ordered Hg₀.₅Zn₀.₅Se₀.₅Te₀.₅ (P3m1, No. 156), point defect Hgᵢ×, calculated in a cell of 36 atoms by PBEsol (remark: doubtful) -> net spin moment of the cell 0.234 μB, largest spin moment on one atom 0.054 μB